Simulation summary

r2SCAN shifted to the HSE06 gap gives Ga3Al2P3S3 [Pmm2] a refractive index in the long-wavelength limit of 2.56, an electronic part of the relative permittivity (εel) of 6.56, a n at 589 nm of 2.72, a long-wavelength birefringence of 0.020, a Δn(589 nm) of 0.032 and a direct absorption edge (α = 1 μm⁻¹) of 3.33 eV.
r2SCAN+rVV10 shifted to the HSE06 gap gives C19H11NO2RuS [P-1] a refractive index in the long-wavelength limit of 2.01, an electronic part of the relative permittivity (εel) of 4.02, a n at 589 nm of 2.11, a long-wavelength birefringence of 0.396, a Δn(589 nm) of 0.473 and an Abbe value of 12.
r2SCAN+rVV10 shifted to the HSE06 gap predicts that Na6SrI8 [Fm-3m] has a refractive index in the long-wavelength limit of 1.86, an electronic part of the relative permittivity (εel) of 3.46, a n at 589 nm of 1.91, an Abbe value of 25, a direct absorption edge (α = 1 μm⁻¹) of 4.80 eV and a calculated onset–gap separation (E_onset − E_gap) of 0.02 eV.
r2SCAN+rVV10 shifted to the HSE06 gap predicts that C9H10N2S [P-1, triclinic] has a refractive index in the long-wavelength limit of 1.85, an electronic part of the relative permittivity (εel) of 3.44, a n at 589 nm of 1.92, a long-wavelength birefringence of 0.421, a Δn(589 nm) of 0.504 and an Abbe value of 17.
r2SCAN shifted to the HSE06 gap + spin-orbit coupling predicts that lithium bismuth antimonide (Li6BiSb) [R-3m, rhombohedral] has a refractive index in the long-wavelength limit of 3.14, an electronic part of the relative permittivity (εel) of 9.84, a n at 589 nm of 3.85, a long-wavelength birefringence of 0.005, a Δn(589 nm) of 0.041 and a direct absorption edge (α = 1 μm⁻¹) of 1.81 eV.
r2SCAN shifted to the HSE06 gap gives sodium neptunium sulfide (Na4NpS5) [I4/m, tetragonal] a refractive index in the long-wavelength limit of 2.51, an electronic part of the relative permittivity (εel) of 6.30, a n at 589 nm of 2.67, a long-wavelength birefringence of 0.032, a Δn(589 nm) of 0.082 and a direct absorption edge (α = 1 μm⁻¹) of 1.77 eV.
r2SCAN shifted to the HSE06 gap predicts that magnesium indium gallium oxide (MgInGaO4) [R3m, rhombohedral] has a refractive index in the long-wavelength limit of 1.85, an electronic part of the relative permittivity (εel) of 3.44, a n at 589 nm of 1.89, a long-wavelength birefringence of 0.030, a Δn(589 nm) of 0.028 and an Abbe value of 33.
r2SCAN shifted to the HSE06 gap gives CdN3O6Rb [R3, rhombohedral] a refractive index in the long-wavelength limit of 1.69, an electronic part of the relative permittivity (εel) of 2.87, a n at 589 nm of 1.72, a long-wavelength birefringence of 0.002, a Δn(589 nm) of 0.000 and an Abbe value of 31.
As measured, ClK (Fm-3m) has an electronic permittivity of 2.221 (at 589 nm, at sodium D line, not extrapolated to infinite wavelength). As measured, ClK (sylvite) has a refractive index of 1.49 (infrared window). r2SCAN+rVV10 shifted to the HSE06 gap gives CsCl-type ClK a refractive index in the long-wavelength limit of 1.63, an electronic part of the relative permittivity (εel) of 2.65, a n at 589 nm of 1.64, an Abbe value of 52, a direct absorption edge (α = 1 μm⁻¹) of 6.76 eV and a calculated onset–gap separation (E_onset − E_gap) of 0.25 eV.
r2SCAN+rVV10 shifted to the HSE06 gap predicts that sodium thallium yttrium chloride (Na2TlYCl6) [R-3, rhombohedral] has a refractive index in the long-wavelength limit of 1.72, an electronic part of the relative permittivity (εel) of 2.94, a n at 589 nm of 1.75, a long-wavelength birefringence of 0.004, a Δn(589 nm) of 0.005 and an Abbe value of 31.
r2SCAN+rVV10 shifted to the HSE06 gap gives SiTe2 [P2_1/c, monoclinic] a refractive index in the long-wavelength limit of 2.86, an electronic part of the relative permittivity (εel) of 8.17, a n at 589 nm of 3.38, a long-wavelength birefringence of 0.209, a Δn(589 nm) of 0.240 and a direct absorption edge (α = 1 μm⁻¹) of 1.86 eV.
r2SCAN+rVV10 shifted to the HSE06 gap gives C20H20Cl2MnN4O2 [P-1, triclinic] a refractive index in the long-wavelength limit of 1.79, an electronic part of the relative permittivity (εel) of 3.22, a n at 589 nm of 1.84, a long-wavelength birefringence of 0.386, a Δn(589 nm) of 0.438 and an Abbe value of 19.
r2SCAN+U shifted to the HSE06 gap gives copper magnesium cobalt oxide (CuMgCoO4) [Imma, orthorhombic] a refractive index in the long-wavelength limit of 2.36, an electronic part of the relative permittivity (εel) of 5.57, a n at 589 nm of 2.59, a long-wavelength birefringence of 0.081, a Δn(589 nm) of 0.152 and a direct absorption edge (α = 1 μm⁻¹) of 2.55 eV.
r2SCAN+rVV10 shifted to the HSE06 gap predicts that Cl6KLiSb [P-31c, trigonal] has a refractive index in the long-wavelength limit of 1.82, an electronic part of the relative permittivity (εel) of 3.32, a n at 589 nm of 1.89, a long-wavelength birefringence of 0.029, a Δn(589 nm) of 0.046 and a direct absorption edge (α = 1 μm⁻¹) of 2.87 eV.
r2SCAN shifted to the HSE06 gap predicts that TlH2PO4 [P-1] has a refractive index in the long-wavelength limit of 1.72, an electronic part of the relative permittivity (εel) of 2.96, a n at 589 nm of 1.75, a long-wavelength birefringence of 0.011, a Δn(589 nm) of 0.013 and an Abbe value of 40.
r2SCAN+U shifted to the HSE06 gap gives zinc manganese fluoride (ZnMnF4) [C2/c, monoclinic] a refractive index in the long-wavelength limit of 1.53, an electronic part of the relative permittivity (εel) of 2.35, a n at 589 nm of 1.55, a long-wavelength birefringence of 0.014, a Δn(589 nm) of 0.014 and an Abbe value of 72.